DFT results

1. gas-phase reaction MoH2Cp2 + Si(NH2)4 → MoH(NHSi(NH2)3)Cp2 + H2, second reactant: a molecular model of an amino group; surface modeled: silicon nitride: transition-state theory with Eckart tunneling on r2SCAN-D4//ωB97X-D3(BJ) (remark: not checked against measurements) log10 rate constant (cm3 molecule-1 s-1, 100 °C, high-P limit) -52.6, log10 rate constant (cm3 molecule-1 s-1, 200 °C, high-P limit) -44.6, log10 rate constant (cm3 molecule-1 s-1, 300 °C, high-P limit) -39.4, log10 rate constant (cm3 molecule-1 s-1, 400 °C, high-P limit) -35.8
2. bare cubic TaN(100), distorted, C atom (bonded to H, N and 2 C; one of 2 alike) of intact adsorbed SiH3(NiPr2), coverage 0.65 per nm²: r2SCAN+rVV10 (remark: the thin slab distorts; the surface is metastable, as it has a lower form; at best metastable, as a reacted form is lower) C–H bond length 1.09 Å, C–N bond length 1.49 Å, C-C bond length (min) 1.52 Å, longest C-C bond distance 1.53 Å, vertical position with respect to the top non-H surface atom prior to adsorption 2.9 Å